First-principles data

SCAN gives PbBa₂GeF₁₂ (space group No. 12) (remark: doubtful: it includes the strain energy of another functional's geometry) a heat of formation of -3.1 eV per atom.

GGA-PBEsol predicts that GaIn₂PAs₂ (space group No. 156) has a heat of formation of -0.2 eV per atom.

MACE-MPA-0 (machine-learned potential) gives PdAuAgBi (space group R-3m) a heat of formation of -0.1 eV per atom.

rev-vdW-DF2 gives SiZrN₂ (space group No. 123) a heat of formation of -0.7 eV per atom.

r²SCAN+rVV10 predicts that vacancy-ordered double perovskite SnCs₂Cl₆ (space group No. 225) (remark: doubtful: it includes the strain energy of another functional's geometry) has a heat of formation of -1.9 eV per atom.

GGA-PBEsol predicts that SnCd₄SiO₈ (space group No. 12) has a heat of formation of -1.5 eV per atom.

Experiment gives Ge3N4 (phase not stated) a formation enthalpy of -65.3 kJ/mol, or -0.0967 eV/atom (298 K). r²SCAN gives γ-Ge₃N₄ (remark: doubtful: it includes the strain energy of another functional's geometry) a heat of formation of -0.1 eV per atom.

PET-MAD-S 1.6 (machine-learned potential) predicts that BiCdBaF (space group No. 129) has a heat of formation of -2.0 eV per atom.

GGA-PBE gives InBNAs (space group No. 25) (remark: doubtful: it includes the strain energy of another functional's geometry) a heat of formation of 0.0 eV per atom.

LAK predicts that PdFe3 (space group Cmmm) (remark: doubtful: it includes the strain energy of another functional's geometry) has a heat of formation of 0.1 eV per atom.

PET-OMAD-S (machine-learned potential) predicts that AlGaNAs (space group No. 156) has a heat of formation of -0.3 eV per atom.

SevenNet-0 (machine-learned potential) gives Co2AgCu (space group P-6m2) a heat of formation of 0.3 eV per atom.

GGA-PBEsol gives CdBe₃S₃Se (space group No. 160) a heat of formation of -0.8 eV per atom.

GGA-PBEsol predicts that NbZrN₂ (space group No. 123) has a heat of formation of -1.6 eV per atom.

GGA-PBEsol gives MgSiN₂ (space group No. 156) a heat of formation of -0.9 eV per atom.

PET-OMat-S (machine-learned potential) gives TaTi (space group No. 164) a heat of formation of 0.1 eV per atom.